Calculated properties

- wurtzite gallium nitride in #186, Ca atom occupying a Ga lattice site complexed with an In atom occupying a Ga lattice site, charge 0, spin 1/2, about C1 symmetry, nucleus: Ga with 4 N at 1.93 to 1.96 Å, 1.96 Å from the atom with the most spin: HSE06 (remark: the isotropic part lacks core polarization) ⁶⁹Ga principal hyperfine coupling constant (smallest in magnitude) -92.8 MHz, intermediate-magnitude principal value of the ⁶⁹Ga hyperfine tensor -95.5 MHz, largest-magnitude principal value of the ⁶⁹Ga hyperfine tensor -97.7 MHz
- diffusion of the Si self-interstitial along the coincidence interface of tetragonal MoSi2(110) with bcc Ta(110), matched at 3:7 surface cells, rotated by 24.7°, Ta strained by 1.4% and -3.1%: RPBE (remark: the same calculation in r2SCAN missed its lab check; an idealized interface) migration barrier in the easiest direction minus the bulk's, plus the segregation energy -2.37 eV
- adsorbate-free Mo(110), I atom (bonded to H, and to 2 Mo of the surface) of intact adsorbed HI, 0.89 nm⁻² coverage: r2SCAN ΔSCF on r2SCAN+rVV10 geometries (remark: not checked against measurements; at best metastable, as a reacted form is lower) I 3d5/2 BE shift (after adding the work function of the surface without adsorbates, reference: I attached to H in HI vapor) -1.94 eV, I 3d5/2 BE shift, initial-state part (adsorbate-free surface WF added, reference: I bonded to H in gas-phase HI) 1.96 eV, electronic relaxation part of the work-function-corrected iodine 3d5/2 XPS shift vs. I attached to H in HI vapour (Φ of the adsorbate-free surface added) -3.90 eV
- Hf(NEtMe)4 adsorbed on bare Pd(111), coverage 0.61 per nm², intact: vdW-DF2 d_min(Hf_ads-Pd_surf) 2.97 angstrom
- cristobalite-like germanium diselenide in #122, Au atom occupying a Ge lattice site: HSE06 (remark: spin-orbit coupling matters here, and is left out; less sure for a partly filled d or f shell; a charge may not be stable; the host's gap may be too narrow) charge-state transition level (2-/3-) referenced to the VBM 2.31 eV, charge-state transition level (2-/3-) under the CBM 0.13 eV
- gas-phase ion-pair formation e⁻ + NiF(iPr-amd) → NiF⁻ + iPr-amd⁺ (rearranged) + e⁻, iPr-amd: N,N'-diisopropylacetamidinato: PBE0-D3(BJ)//ωB97X-D3(BJ) (remark: not checked against measurements; a ground state's spin is unsure) thermochemical reaction threshold ΔE(0 K) 8.04 eV
- zincblende zinc sulfide, S vacancy, charge 0, atom: Zn with 3 S at 2.39 to 2.45 Å and 2 Zn at 2.89 Å, 1.8 Å from the defect: r2SCAN ΔSCF (remark: such values missed their lab check, which had only other elements) EB(Zn 2p) − EB(Zn 2p, perfect crystal) 0.02 eV, initial-state Zn 2p binding-energy shift with respect to the pristine crystal 0.16 eV, final-state relaxation contribution to the Zn 2p BE shift from the perfect-lattice value -0.14 eV
- abstraction Ti(CH3)Cl3(g) + O(g) → Ti(CH2)Cl3(g) + OH(g): ωB97X-D3(BJ) entropy of reaction at 298 K and 1 bar 49.3 J/(mol K), ΔZPE_rxn -12.1 kJ/mol
- o-Hf0.5Zr0.5O2(100) on a-SiO2, Zr atom (bonded to 6 O at 2.07 to 2.28 Å; 2.2 Å from the defect's centre; 4.0 Å into the orthorhombic Hf0.5Zr0.5O2 from the interface) at an O vacancy (charge +1; spin moment 1 μB; 4.5 Å into the orthorhombic Hf0.5Zr0.5O2 from the interface) in a stack: PBEsol ΔSCF on HSE06 geometries (remark: atoms' shifts narrowly missed their lab check; one small model of the interface; the alloy is an ordered stand-in; the mean of any spin-split line; includes a move of the unpaired electrons, which photoemission may not show) chemical shift of the Zr 3d line relative to its mean in defect-free orthorhombic Hf0.5Zr0.5O2 -0.45 eV
- low-cristobalite SiO2(101) (single-silanol coverage: 4.9 nm⁻²), band of the O-H stretch of weakly hydrogen-bonded OH bonded to Si (the lower in wavenumber of 2 such; one mode per cell) at the reacting site before the step O-HfCl3* + O → O-HfOCl2* + Cl (earlier: HfCl4 binds at O-H and loses Cl as HCl), 1.6 nm² per periodic cell: r2SCAN+rVV10 average length of the stretching bonds 0.968 angstrom, longitudinal Cartesian force constant between the bonded atoms 47.3 eV/Å², length of the H···O hydrogen bond 2.35 angstrom
- adsorbate-free Cu(111), intact adsorbed SiMe(OMe)3, 1.14 nm⁻² coverage: r2SCAN on r2SCAN+rVV10 geometries work function of the adsorbate-covered surface 3.47 eV
- OC(O)CC(O)O(ads) on Ir(100): optB88-vdW//rev-vdW-DF2 (remark: the same calculation in rev-vdW-DF2 missed its lab check) reaction energy to form it from the gases H2O, CH4 and H2 4.27 eV
- HfZrO4 in Pc, W on Hf's site, polar orthorhombic phase, Hf and Zr in alternate (001) planes, charge +1, spin 1/2, about C1 symmetry, nucleus: O with 1 W at 2.06 Å, 2 Zr at 2.17 to 2.32 Å and 1 Hf at 2.28 Å, 2.06 Å from the atom with the most spin: HSE06 isotropic ¹⁷O hyperfine constant A_iso 0.62 MHz, uniaxial hyperfine constant b of the oxygen-17 nucleus (A∥ = a + 2b) -4.91 MHz, e²qQ/h for ¹⁷O -2.15 MHz, nuclear quadrupole coupling asymmetry η 0.73, atomic spin population (Voronoi partitioning) 0.038 electrons, atomic p spin population ρp (PAW sphere) 0.011 electrons
- amorphous In-Ga-Zn oxide (In:Ga:Zn = 2:1:3), In atom (bonded to 6 O; 2.65 Å from the defect) at interstitial H (charge -1; as H on metal; nearest metals Zn at 1.7 Å, Ga at 1.8 Å, In at 2.6 Å, Ga at 3.0 Å and Zn at 3.0 Å): HSE06 on r2SCAN geometries (remark: such values missed their lab check, which had only other elements; a learned potential made the glass; usually not the lowest form at this charge) C_Q(¹¹⁵In) -229 MHz
- amorphous HfO2 with a surface OH density of 6.7 nm⁻², band of the symmetric Hf-O stretch of OH bonded to two Hf (mixed with the Hf-O stretch of OH bonded to Hf; one mode per cell), 1.2 nm² per periodic cell: rev-vdW-DF2 (remark: such values missed their lab check in r2SCAN+rVV10; one small patch, and a learned potential made the glass; less sure, as it couples to atoms that were held) ν̃_harm 502 cm^-1
- non-crystalline In–Ga–Zn oxide with [In]:[Ga]:[Zn] = 3:2:1, O atom (bonded to 2 In and 1 Ga; to 2 In, 1 Ga and 1 Zn without the defect; 3.64 Å from the defect) at interstitial H (charge -1; as a hydroxyl; nearest metals Ga at 2.3 Å, Ga at 2.5 Å, In at 2.6 Å, In at 3.1 Å and In at 3.2 Å): HSE06 on r2SCAN geometries (remark: such values missed their lab check; a learned potential made the glass; metals trap two of the electrons, and in HSE06 such forms are almost never as stable as charge +1; includes a lasting rearrangement of the glass) C_Q (e²qQ/h) of ¹⁷O -4.52 MHz
- Sb at the hcp Ru Σ7 (21-30)[0001] symmetric tilt GB, one impurity atom per 0.61 nm²: r2SCAN (remark: not checked against measurements; the host has moments that may be an artifact) surface binding energy of the solute relative to a substitutional site in bulk Ru, negative for binding, at the most stable site on either fracture surface -3.47 eV
- the product complex of the gas-phase silylation Ta((CH3)3CN)(N(CH3)2)3 + SiH2Cl2 → Ta((CH3)3CN)(N(CH3)2)2(SiHCl2) + HN(CH3)2, singlet: PBE0-D3(BJ)//ωB97X-D3(BJ) (remark: not checked against measurements) relative enthalpy at 298 K (vs. separated reactants) -38.5 kJ/mol
- short-circuited Au/KNbO3/Au heterostructure (tetragonal P4mm film, all layers (001)-oriented), abrupt interfaces, fcc Au strained to match a single-domain film of 16 cation planes, NbO2-terminated below and KO-terminated above, Pup state formed spontaneously from P_down: r2SCAN+rVV10 (remark: not checked against measurements) out-of-plane strain at the film centre with respect to bulk constrained to the same in-plane lattice 0.9 %, bulk ⟨Δz⟩ (mean out-of-plane polar cation–anion offset) 0.14 angstrom
- near-interface C_O plus H in an a-Al2O3/a-InGa3Zn2O8 stack, 1.0 Å deep in a-InGa3Zn2O8, measured from interface 1: HISS (remark: one site in one model; includes a wider rearrangement of the stack; the passivant doesn't stay bonded at the defect; its depth differs with its charge; not checked against measurements) dissociation energy for release of a free H atom, defect charge q = +2 in both initial and final states 2.94 eV
- initially bare cubic TaN(100), after adsorbing 10.4 H per nm², removal of one surface atom as TaH(g), 0.77 nm² cell: rev-vdW-DF2//r2SCAN+rVV10 (remark: not checked against measurements; a rebuilt layer, which a real surface needn't reach; an upper bound; r2SCAN+rVV10's magnetism here may be an artefact; the slab may be too thin; the starting surface has a lower form) removal energy at the easiest site found, with any ligands taken from the surface 8.62 eV
- ruthenium monosilicide in #221, Sb atom occupying a Ru lattice site, Δμi ≤ 0 and vacancy E_f ≥ 0 as the only bounds on the rich limits, no limits from other compounds: r2SCAN (remark: not checked against measurements; may not be converged with the cell's size) Sb impurity formation energy in the Ru-rich limit, referenced to bulk Sb 6.24 eV, Sb impurity formation energy in the Si-rich limit, referenced to bulk Sb 5.97 eV
- Cp-covered Al-terminated Ni2Al3(10-11), slab cell with a surface area of 1.21 nm²: rev-vdW-DF2 (remark: not checked against measurements; a forced packing, past saturation) mean reaction energy per adsorbate for forming the adlayer from CH4(g) and H2(g), at 5.8 nm⁻² 6.00 eV
- the reaction SiH2Cl2* → SiH2Cl* + Cl* on Si-terminated CoSi2(111) precovered with 3.6 CO per nm², 1.12 nm² cell: r2SCAN+rVV10//rev-vdW-DF2 (remark: not checked against measurements) energy of reaction with all species adsorbed separately -0.42 eV